{"formula": "interfacial F in the Mo(110)/N-TiN(111) coincidence interface (N-terminated TiN)", "case": "interfacial solute density of one atom per 0.98 nm², 14:13 surface cells in coincidence at 0.8°, TiN side strained by 0.2% and -2.7%", "xc": "PBEsol", "remark": "not checked against measurements; an idealized interface, with no sites tried inside the TiN", "E_seg at the most favorable segregation site, relative to a substitutional site in bulk Mo (negative if bound) [eV]": -2.02}
{"formula": "F at the Σ13 (431)[-111] symmetric tilt grain boundary in bcc Mo", "case": "most stable interstitial site, one solute atom per 1.01 nm²", "xc": "r2SCAN", "remark": "this method missed its lab check", "ΔE_seg (bulk Mo substitutional reference, negative = exothermic segregation) [eV]": -2.42}
{"formula": "rhenium at the coincidence-lattice interface of molybdenum (110) with the (0001) face of β-phase Si₃N₄", "case": "on the most strongly compressed Mo site, 1.05 nm²/solute, 15:2 matched surface cells, rotated 19.5°, Si₃N₄ strained by 3.6%/1.5%", "xc": "r2SCAN", "remark": "not checked against measurements; an idealized interface, with no sites tried inside the Si3N4", "ΔE_seg (bulk Mo substitutional reference, negative = exothermic segregation) [eV]": 0.49}